Calculated properties

| Compound | System | Theory | Remark | Result |
|---|---|---|---|---|
| SiO2/4H-SiC(1-100) | Si dangling bond (backed by three C) with added H (charge +1; spin moment 1 μB; 0.5 Å into the amorphous SiO2 from the interface; nearest its centre are H at 0.7 Å, Si at 0.7 Å and O at 2.0 Å) in a stack | PBEsol on HSE06 geometries | atoms' shifts narrowly missed their lab check; one small model of the interface; the defect has rebonded away from its first site | initial-state contribution to the defect-induced Si 2p binding-energy shift of an atom 0.7 Å from the defect's center 1.71 eV; initial-state contribution to the defect-induced O 1s binding-energy shift of an atom 2.0 Å from the defect's center 3.27 eV; defect-induced C 1s core-level binding energy shift (initial-state approximation, single atom at 2.2 Å from the defect centre, lower-valued of 2 groups there) 0.74 eV; initial-state C 1s core-level shift (CLS) in binding energy due to the defect for a single atom at 2.2 Å from its centre (higher in value of 2 inequivalent sites there) 0.87 eV; initial-state contribution to the defect-induced O 1s binding-energy shift of an atom 2.8 Å from the defect's center 0.50 eV; defect-induced ΔE_B(Si 2p) (initial state, averaged over 2 atoms 2.9 Å from the defect center) 0.58 eV |
| SiO2 on Si(001) with in-plane ε_xx = ε_yy = +1.5% (tensile) | Si vacancy (charge -1; spin moment 1 μB; 7.6 Å into the Si from the interface; nearest its centre are Si at 1.8 Å, Si at 2.0 Å and Si at 2.1 Å) in a stack | PBEsol on HSE06 geometries | atoms' shifts narrowly missed their lab check; one small model of the interface | defect-induced ΔE_B(Si 2p) (initial state, averaged over 2 atoms 3.7 Å from the defect center) -0.29 eV; initial-state ΔBE(Si 2p) due to the defect (avg. of 2 atoms, lower ΔBE of 2 site types 3.8 Å from defect center) -0.32 eV; average initial-state Si 2p BE shift due to the defect for the 2 atoms in the higher-valued of 2 groups 3.8 Å from its center -0.26 eV; initial-state ΔBE(Si 2p) due to the defect (avg. of 2 atoms, lower ΔBE of 2 site types 3.9 Å from defect center) -0.47 eV; initial-state Si 2p core-level shift (CLS) in binding energy due to the defect for a single atom at 3.9 Å from its centre (higher in value of 2 inequivalent sites there) -0.43 eV; initial-state contribution to the defect-induced Si 2p binding-energy shift of an atom 4.0 Å from the defect's center -0.33 eV |
| all-amorphous Hf0.5Zr0.5O2-on-SiO2 stack | O vacancy (charge 0; 3.1 Å into the amorphous SiO2 from the interface; nearest its centre are Si at 1.4 Å, Si at 1.4 Å and O at 2.2 Å) in a stack | PBEsol on HSE06 geometries | atoms' shifts narrowly missed their lab check; one small model of the interface | defect-induced Si 2p core-level binding energy shift (initial-state approximation, single atom at 1.4 Å from the defect centre, lower-valued of 2 groups there) -0.10 eV; initial-state Si 2p core-level shift (CLS) in binding energy due to the defect for a single atom at 1.4 Å from its centre (higher in value of 2 inequivalent sites there) 0.04 eV; initial-state contribution to the defect-induced O 1s binding-energy shift of an atom 2.2 Å from the defect's center 0.20 eV; initial-state contribution to the defect-induced O 1s binding-energy shift of an atom 2.5 Å from the defect's center 0.01 eV; initial-state ΔBE(O 1s) due to the defect (single atom, 3rd highest ΔBE of 3 site types 2.6 Å from defect center) -0.04 eV; defect-induced initial-state O 1s binding-energy shift for one atom 2.6 Å from the defect center (2nd highest value among 3 site types at that distance) 0.07 eV |
| SiO2 on Si0.75Ge0.25(001) pseudomorphic to Si | O vacancy (charge 0; 5.6 Å into the amorphous SiO2 from the interface; nearest its centre are Si at 1.3 Å, Si at 1.3 Å and O at 2.3 Å) in a stack | PBEsol on HSE06 geometries | atoms' shifts narrowly missed their lab check; one small model of the interface; the alloy is an ordered stand-in | defect-induced Si 2p core-level binding energy shift (initial-state approximation, single atom at 3.8 Å from the defect centre, lower-valued of 2 groups there) 0.00 eV; initial-state Si 2p core-level shift (CLS) in binding energy due to the defect for a single atom at 3.8 Å from its centre (higher in value of 2 inequivalent sites there) 0.09 eV; initial-state contribution to the defect-induced O 1s binding-energy shift of an atom 3.8 Å from the defect's center 0.00 eV; initial-state contribution to the defect-induced Si 2p binding-energy shift of an atom 3.9 Å from the defect's center 0.08 eV; initial-state contribution to the defect-induced O 1s binding-energy shift of an atom 3.9 Å from the defect's center 0.02 eV; initial-state contribution to the defect-induced O 1s binding-energy shift of an atom 4.0 Å from the defect's center -0.01 eV |
| Si3N4/GaN (polar faces) | Si dangling bond (backed by three N) (charge +1; 0.6 Å into the amorphous Si3N4 from the interface at the N face (000-1) of GaN; nearest its centre are Si at 0.0 Å, N at 1.7 Å and N at 1.8 Å) in a stack | PBEsol on HSE06 geometries | atoms' shifts narrowly missed their lab check; one small model of the interface | initial-state contribution to the defect-induced Si 2p binding-energy shift of an atom 0.0 Å from the defect's center 1.10 eV; initial-state contribution to the defect-induced N 1s binding-energy shift of an atom 1.7 Å from the defect's center 0.25 eV; defect-induced N 1s core-level binding energy shift (initial-state approximation, single atom at 1.8 Å from the defect centre, lower-valued of 2 groups there) 0.34 eV; initial-state N 1s core-level shift (CLS) in binding energy due to the defect for a single atom at 1.8 Å from its centre (higher in value of 2 inequivalent sites there) 0.57 eV; initial-state contribution to the defect-induced N 1s binding-energy shift of an atom 1.9 Å from the defect's center 1.78 eV; initial-state contribution to the defect-induced Ga 2p binding-energy shift of an atom 2.5 Å from the defect's center 0.95 eV |
| Si4O5N2 on Si(001) | interstitial H (charge 0; spin moment 1 μB; at the interface; nearest its centre are H at 0.0 Å, Si at 1.5 Å and O at 2.4 Å) in a stack | PBEsol on HSE06 geometries | atoms' shifts narrowly missed their lab check; one small model of the interface; atoms move off their sites | initial-state contribution to the defect-induced Si 2p binding-energy shift of an atom 3.3 Å from the defect's center -0.21 eV; initial-state contribution to the defect-induced N 1s binding-energy shift of an atom 3.6 Å from the defect's center 0.01 eV; initial-state contribution to the defect-induced Si 2p binding-energy shift of an atom 3.9 Å from the defect's center 0.08 eV |
| SiO2/GaN (polar faces) | O vacancy with added F (charge +1; 1.0 Å into the amorphous SiO2 from the interface at the Ga face (0001) of GaN; nearest its centre are F at 0.0 Å, Si at 1.7 Å and Ga at 2.1 Å) in a stack | PBEsol on HSE06 geometries | atoms' shifts narrowly missed their lab check; one small model of the interface | initial-state contribution to the defect-induced Si 2p binding-energy shift of an atom 1.7 Å from the defect's center 1.12 eV; initial-state contribution to the defect-induced Ga 2p binding-energy shift of an atom 2.1 Å from the defect's center 0.84 eV; initial-state contribution to the defect-induced O 1s binding-energy shift of an atom 2.5 Å from the defect's center 0.60 eV; defect-induced ΔE_B(O 1s) (initial state, averaged over 2 atoms 2.6 Å from the defect center) 0.83 eV; initial-state contribution to the defect-induced N 1s binding-energy shift of an atom 2.8 Å from the defect's center 1.16 eV; initial-state contribution to the defect-induced N 1s binding-energy shift of an atom 3.0 Å from the defect's center 0.52 eV |
| Hf0.5Zr0.5O2/SiO2/Si(001) | O vacancy (charge 0; 1.7 Å into the amorphous SiO2 from the SiO2/Hf0.5Zr0.5O2 interface nearest the channel's lower face; nearest its centre are Si at 1.4 Å, Si at 1.5 Å and O at 2.4 Å) in a stack | PBEsol on HSE06 geometries | atoms' shifts narrowly missed their lab check; one small model of the interface | initial-state contribution to the defect-induced Si 2p binding-energy shift of an atom 1.4 Å from the defect's center -0.06 eV; initial-state contribution to the defect-induced Si 2p binding-energy shift of an atom 1.5 Å from the defect's center -0.14 eV; initial-state contribution to the defect-induced O 1s binding-energy shift of an atom 2.4 Å from the defect's center 0.05 eV; defect-induced ΔE_B(O 1s) (initial state, averaged over 3 atoms 2.6 Å from the defect center) -0.02 eV; initial-state contribution to the defect-induced O 1s binding-energy shift of an atom 2.7 Å from the defect's center -0.10 eV; initial-state ΔBE(O 1s) due to the defect (single atom, 3rd highest ΔBE of 3 site types 2.8 Å from defect center) -0.04 eV |